Calculated properties

formula, symmetry, case, method, remark, highest zone-center phonon frequency [cm⁻¹]
Cu₂HfP₂, P3̄m1, under 4 GPa pressure, HSE, without LO-TO splitting, 366
HfLaNbO₆, P3̄1c, -, SevenNet-l3i5+D3(BJ) (machine-learned potential), without LO-TO splitting, 695
MgPtAs, F-43m, -, PET-OMat-S (machine-learned potential), without LO-TO splitting, 248
calcium thioaluminate (CaAl₂S₄), R3̄m, -, PET-OMAD-S+D3(BJ) (machine-learned potential), without LO-TO splitting, 586
Ti2WAl3, P-3m1, -, PET-OMAD-S (machine-learned potential), without LO-TO splitting, 392
SSeSi, C2/m, under 4 GPa pressure, PET-OMat-S+D3(BJ) (machine-learned potential), without LO-TO splitting, 578
Si₁₁Sn₃, R3m, -, PET-OMAD-S (machine-learned potential), without LO-TO splitting, 469
silicon monotelluride (SiTe), Cmc2₁, -3% biaxial (010) strain at constant perpendicular cell length, rev-vdW-DF2, without LO-TO splitting, 524